diamond cubic Si (#227), nearest-neighbor Fᵢ–As_{Si} pair, charge +1, spin 1/2, about Cs symmetry, nucleus: Si with 4 Si at 2.34 to 2.36 Å, 5.51 Å from the atom with the most spin, mean of 2 alike; r²SCAN on HSE06 geometries (remark: this charge is never the stable one; probably depends on the cell's size); net spin on the atom (in its Voronoi cell) 0.013 electrons